formula & symmetry & case & functional & remark & work function [eV] \\
\hline
(11$\bar{2}$0)-oriented AuPt$_{2}$Sr$_{6}$ surface & No. 162 & film 14.8 angstroms in thickness & HISS & - & 2.6 \\
PtFe$_{2}$ & - & slab model of the (001) surface, ~11 Å thick, outermost Fe replaced by Co & HSE06 & doubtful & 4.6 \\
Nb2Ni7 & C2/m & (001) surface, 17.6 Å film & rMS-RPBEl & - & 4.9 \\
(110)-oriented CoNbTa surface & No. 69 & film 6.4 angstroms in thickness & r2SCAN+rVV10 & - & 4.3 \\